First-principles data

silver chloride(110) [P4_2/mnm, tetragonal] (film 12.5 angstroms in thickness) was studied in DFT-PBEsol (remark: doubtful: the cells may differ in a second way, such as a distortion that only some of them made, so their differences needn't come from the stated change), where its surface energy γ equals 0.1 J/m2.